Simulation summary

- Zn2InAl3O8 [Cm]: GGA-PBE mean distance from Al to its 5 nearest neighbours 1.917 Å
- ScAlPb4Nb2O12 [Amm2]: GGA-PBE mean distance from Al to its 5 nearest neighbours 1.964 Å
- Y3In2AlGa2N8 [Cm]: GGA-PBEsol mean distance from Al to its 5 nearest neighbours 2.153 Å, mean distance from Ga to its 5 nearest neighbours 2.168 Å
- Zn2InAl2GaO8 [Cm]: GGA-PBE mean distance from Al to its 5 nearest neighbours 1.945 Å, mean distance from Ga to its 5 nearest neighbours 1.936 Å
- AlInPO5 [P1]: r²SCAN mean distance from Al to its 5 nearest neighbours 1.949 Å
- Y3In2Al3N8 [Cm]: GGA-PBEsol mean distance from Al to its 5 nearest neighbours 2.136 Å